Se₄SnZr (Pmn2₁, No. 31) / r2SCAN meta-GGA / electronic DOS in a window of about ±0.4 eV centered on the Fermi energy: 0.227 states/eV per atom
GeTi₂ (P31m, No. 157), Zn-on-Ge substitution (ZnGe) (site 1 of 2), 1-in-9 replacement / r²SCAN+SOC / electronic DOS in a window of about ±0.4 eV centered on the Fermi energy: 0.721 states/eV per atom
MgTi₂Zr₃ (P4/mmm, No. 123), In-on-Mg substitution (InMg), 1-in-4 replacement / EV93 / electronic DOS in a window of about ±0.4 eV centered on the Fermi energy: 1.135 states/eV per atom
Ag5Pb2O6 (P-31m), Sb substituting for Pb, 1 in 4 / GGA-PBEsol / electronic DOS in a window of about ±0.4 eV centered on the Fermi energy: 0.097 states/eV per atom
CuHfZr₂ (P4/mmm, No. 123), neutral Zr antisite on the Cu site (ZrCu), 32-atom supercell / GGA-PBEsol / electronic DOS in a window of about ±0.4 eV centered on the Fermi energy: 0.996 states/eV per atom
GaPt₂Sn₂Y₂ (P1, No. 1) / TASK / electronic DOS in a window of about ±0.4 eV centered on the Fermi energy: 0.334 states/eV per atom
CaP₂Pd₂ (P2/m, No. 10), neutral Ca monovacancy (VCa), 30-atom supercell / GGA-PBEsol / electronic DOS in a window of about ±0.4 eV centered on the Fermi energy: 0.400 states/eV per atom
La6Ir2CoAu (R3), Ru substituting for Ir (next to 1 Au and 6 La), 1 in 6 / GGA-PBEsol / electronic DOS in a window of about ±0.4 eV centered on the Fermi energy: 0.794 states/eV per atom
Sr6N2OF3 (C2/m), neutral Cu interstitial, 36-atom cell / r²SCAN+D3(BJ)-ATM / electronic DOS in a window of about ±0.4 eV centered on the Fermi energy: 0.113 states/eV per atom
N₅Nb₂Ta₃ (P-6m2, No. 187) / OFR2 / electronic DOS in a window of about ±0.4 eV centered on the Fermi energy: 0.099 states/eV per atom
CaRh₈Sr₃ (Cm, No. 8) / HSE06 hybrid DFT (remark: doubtful: the average over energy may be far from the value at the Fermi level itself, and can even change the other way) / electronic DOS in a window of about ±0.4 eV centered on the Fermi energy: 0.611 states/eV per atom
CuIn₃La₃Pt₂ (P31m, No. 157), Gd-on-La substitution (GdLa), 1-in-9 replacement / r2SCAN meta-GGA / electronic DOS in a window of about ±0.4 eV centered on the Fermi energy: 0.513 states/eV per atom / spin polarisation near the Fermi level: -0.81 % / M_tot per cell: 7.177 μ_B / highest spin moment of any atom: 7.130 μ_B
Ge₈NbTi₃ (C222, No. 21) / rev-vdW-DF2 / electronic DOS in a window of about ±0.4 eV centered on the Fermi energy: 0.342 states/eV per atom
AlGe₄Pt₃Y₂ (P-4m2, No. 115) / optPBE-vdW / electronic DOS in a window of about ±0.4 eV centered on the Fermi energy: 0.290 states/eV per atom
Au₃Ca₂Y (C2/m, No. 12) / r2SCAN meta-GGA / electronic DOS in a window of about ±0.4 eV centered on the Fermi energy: 0.574 states/eV per atom
BaCaNi₂Si₂ (P4mm, No. 99), Au-on-Ni substitution (AuNi), 1-in-8 replacement / r2SCAN meta-GGA / electronic DOS in a window of about ±0.4 eV centered on the Fermi energy: 0.645 states/eV per atom
Ir₃Zr₅ (P6₃/mcm, No. 193) / HSE06 hybrid DFT / electronic DOS in a window of about ±0.4 eV centered on the Fermi energy: 0.716 states/eV per atom
In₃O₂Sr₉ (P-3m1, No. 164), neutral interstitial In (Inᵢ), 28-atom supercell / vdW-DF3-opt1 / electronic DOS in a window of about ±0.4 eV centered on the Fermi energy: 0.872 states/eV per atom
AgAuNi₂Sn₄ (C2/m, No. 12) / GGA-PBEsol / electronic DOS in a window of about ±0.4 eV centered on the Fermi energy: 0.439 states/eV per atom / arithmetic mean of the Voigt and Reuss shear moduli: 39.92 GPa / polycrystalline Young's modulus (Hill): 106.4 GPa / VRH Poisson's ratio: 0.333 / longitudinal sound velocity v_l (polycrystalline): 4.056 km s⁻¹ / transverse acoustic velocity v_T in polycrystalline form: 2.032 km s⁻¹
S₂Te₄Zr₃ (P3m1, No. 156), Bi-on-Zr substitution (BiZr) (site 2 of 3), 1-in-12 replacement / HSE06+D3(BJ) / electronic DOS in a window of about ±0.4 eV centered on the Fermi energy: 0.147 states/eV per atom
Rh₃S₈ (R-3, No. 148), Br-on-S substitution (BrS) (4-fold site), 1-in-24 replacement / MS-B86bl / electronic DOS in a window of about ±0.4 eV centered on the Fermi energy: 0.241 states/eV per atom
Au / rev-vdW-DF2 / electronic DOS in a window of about ±0.4 eV centered on the Fermi energy: 0.287 states/eV per atom
C₃NbTa₂W (R3m, No. 160), Ti-on-Nb substitution (TiNb), 1-in-4 replacement / GGA-PBEsol / electronic DOS in a window of about ±0.4 eV centered on the Fermi energy: 0.394 states/eV per atom
AlCTaTi (P-6m2, No. 187), S-on-C substitution (SC), 1-in-8 replacement / DFT-LDA / electronic DOS in a window of about ±0.4 eV centered on the Fermi energy: 0.401 states/eV per atom